First-principles data

| Crystal | Space group | Functional | Formation energy per atom [eV/atom] |
|---|---|---|---|
| TiRu2IrO8 | P2/m | vdW-DF2 | -1.87 |